We ran DFT-r2SCAN on PbSnF₂I₂ (P4mm, tetragonal) (remark: doubtful) and found that its theoretical density is 6.334 g/cm³ and its c is 9.293 Å.